At the GGA-PBEsol level, CaCrBr₆ in R3̄ shows an elastic Debye temperature of 180.2 K.